4H-SiC, pair made of a vanadium-on-Si substitution and interstitial F, 4H polytype, charge -1, spin 1/2, on the hexagonal site of Si, about Cs symmetry, nucleus: Si with 4 C at 1.85 to 1.90 Å, 3.1 Å from the atom with the most spin, mean of 2 alike; r2SCAN on HSE06 geometries (remark: the isotropic part lacks core polarization); isotropic ²⁹Si hyperfine coupling a -30.0 MHz; axial ²⁹Si hyperfine coupling b (A∥ = a + 2b) -1.72 MHz
β-Si₃N₄, interstitial Ir (Irᵢ), charge +1, spin 1, about S6 symmetry, nucleus: Si with 4 N at 1.71 to 1.76 Å, 2.81 Å from the atom with the most spin, mean of 6 alike; PBEsol on HSE06 geometries (remark: the isotropic part lacks core polarization); isotropic ²⁹Si hyperfine coupling a 0.66 MHz; axial ²⁹Si hyperfine coupling b (A∥ = a + 2b) -0.49 MHz
diamond cubic Si in Fd3̄m, S-Zn pair (S_Si–Zn_Si), charge +1, spin 1/2, about Cs symmetry, nucleus: Si with 3 Si at 2.32 to 2.36 Å and 1 Zn at 2.41 Å, with the most spin, mean of 2 alike; DD-PBE0 on HSE06 geometries (remark: probably depends on the cell's size; the isotropic part lacks core polarization); isotropic ²⁹Si hyperfine coupling a -40.5 MHz; axial ²⁹Si hyperfine coupling b (A∥ = a + 2b) -16.6 MHz
sinoite (Si₂N₂O), Co-on-Si substitution (Co_Si), charge -2, spin 3/2, about C1 symmetry, nucleus: Si with 1 O at 1.64 Å and 3 N at 1.64 to 1.74 Å, 2.98 Å from the atom with the most spin; r2SCAN on HSE06 geometries (remark: the isotropic part lacks core polarization); isotropic ²⁹Si hyperfine coupling a -1.12 MHz; axial ²⁹Si hyperfine coupling b (A∥ = a + 2b) -0.49 MHz
zinc-blende SiGe in F4̄3m, F-O pair (Fᵢ–Oᵢ), an ordered alloy, charge 0, spin 1/2, about Cs symmetry, nucleus: Si with 1 O at 1.62 Å, 1 F at 1.69 Å and 2 Ge at 2.37 Å, 2.85 Å from the atom with the most spin; DD-PBE0 on HSE06 geometries (remark: this charge is never the stable one; sensitive to the k-mesh; the isotropic part lacks core polarization); isotropic ²⁹Si hyperfine coupling a 1.85 MHz; axial ²⁹Si hyperfine coupling b (A∥ = a + 2b) -4.53 MHz
α-quartz SiO₂, C-S pair (C_O–S_O), charge +1, spin 1/2, about C1 symmetry, nucleus: Si with 3 O at 1.58 to 1.60 Å and 1 S at 2.27 Å, 3.61 Å from the atom with the most spin; DD-PBE0 on HSE06 geometries (remark: the isotropic part lacks core polarization); isotropic ²⁹Si hyperfine coupling a -68.1 MHz; axial ²⁹Si hyperfine coupling b (A∥ = a + 2b) -5.63 MHz
ZrSiO4 in I41/amd, F on O's site next to P on Si's site, charge -1, spin 1/2, about C1 symmetry, nucleus: Si with 4 O at 1.60 to 1.63 Å, 3.65 Å from the atom with the most spin; r2SCAN on HSE06 geometries (remark: this charge is never the stable one; the isotropic part lacks core polarization); isotropic ²⁹Si hyperfine coupling a -10.1 MHz; axial ²⁹Si hyperfine coupling b (A∥ = a + 2b) -0.54 MHz
hexagonal La2O3 in P-3m1, Ge on La's site next to Si on La's site, charge -1, spin 1/2, about C1 symmetry, nucleus: Si with 4 O at 1.62 to 1.68 Å and 1 La at 3.22 Å, part of the defect, 4.25 Å from the atom with the most spin; PBEsol on HSE06 geometries (remark: this charge is never the stable one; the isotropic part lacks core polarization); isotropic ²⁹Si hyperfine coupling a -6.24 MHz; axial ²⁹Si hyperfine coupling b (A∥ = a + 2b) -0.29 MHz
hafnon (HfSiO₄), La-vacancy pair (La_Hf–Va_O), charge +2, spin 1/2, about C1 symmetry, nucleus: Si with 4 O at 1.60 to 1.65 Å, 1.65 Å from the atom with the most spin; HSE (remark: the defect's images may have set the spin's place; the isotropic part lacks core polarization); isotropic ²⁹Si hyperfine coupling a 25.8 MHz; axial ²⁹Si hyperfine coupling b (A∥ = a + 2b) -0.89 MHz